When orthorhombic IrMn₅Ti₆ (space group Immm) is calculated with r²SCAN, the DOS at EF with SOC is 0.66 per eV per atom and the cohesive energy with SOC is 4.52 eV/atom. We ran r²SCAN on trigonal LaO₆TeTi (space group P3̄1c) and found that its DOS at EF with SOC is 0.18 per eV per atom.